Calculated properties

| Formula | System | Method | Remark | Result |
|---|---|---|---|---|
| V_O + 2 H near the a-Al2O3/a-InGaZnO4 interface | 1.5 Å into the amorphous InGaZnO4 from interface 1 | r2SCAN | one site in one model; a nearby site is lower; a lower state of another sort isn't counted; a lower structure may be missing; the passivant doesn't stay bonded at the defect; includes a wider rearrangement of the stack; not checked against measurements | energy required to remove 2 H as free atoms, with E_F at the VBM of amorphous InGaZnO4 8.93 eV; energy required to remove 2 H as free atoms, with E_F at the mid-gap of amorphous InGaZnO4 7.42 eV; E_b relative to 2 free H atoms (positive if bound), E_F at the CBM of a-InGaZnO4 5.91 eV |
| an O vacancy with added 2 H near the interface of amorphous Al2O3 on amorphous InGaZn4O7 | 0.1 Å into the amorphous Al2O3 from interface 1 | r2SCAN | one site in one model; a nearby site is lower; a lower state of another sort isn't counted; a lower structure may be missing; the passivant doesn't stay bonded at the defect; not checked against measurements | energy required to remove 2 H as free atoms, with E_F at the VBM of amorphous InGaZn4O7 7.09 eV; energy required to remove 2 H as free atoms, with E_F at the mid-gap of amorphous InGaZn4O7 5.77 eV |
| V_O + 2 H near the a-SiO2/a-InGaZnO4 interface | 0.8 Å into the amorphous InGaZnO4 from interface 1 | HISS | one site in one model; a lower structure may be missing; the passivant doesn't stay bonded at the defect; includes a wider rearrangement of the stack; an unsure charge correction; its depth differs with its charge; not checked against measurements | energy required to remove 2 H as free atoms, with E_F at the VBM of amorphous InGaZnO4 12.48 eV; energy required to remove 2 H as free atoms, with E_F at the mid-gap of amorphous InGaZnO4 8.92 eV |
| V_O + 2 H near the a-HfO2/a-InGa3Zn2O8 interface | 1.0 Å into the amorphous HfO2 from interface 1 | HISS | one site in one model; includes a wider rearrangement of the stack; a lower structure may be missing; not checked against measurements | energy released on binding 2 free H atoms at constant charge +2 4.07 eV; E_b relative to 2 free H atoms (positive if bound), E_F at the CBM of a-InGa3Zn2O8 4.07 eV |
| V_O + 2 H near the a-HfO2/a-InGaZn4O7 interface | 1.8 Å into the amorphous InGaZn4O7 from interface 1 | HSE06 | one site in one model; a lower structure may be missing; its depth differs with its charge; not checked against measurements | energy released on binding 2 free H atoms at constant charge +2 4.77 eV |
| O vacancy decorated with 2 H atoms close to the a-Al2O3/bixbyite-In2O3(001) interface | 2.4 Å into the bixbyite In2O3 from interface 1 | r2SCAN | one site in one model; not checked against measurements | energy released on binding 2 free H atoms at constant charge +2 5.37 eV; energy released on binding 2 free H atoms at constant charge 0 4.19 eV; binding energy (positive if bound) relative to 2 free H atoms (Fermi level at the CBM of bixbyite In2O3) 5.37 eV |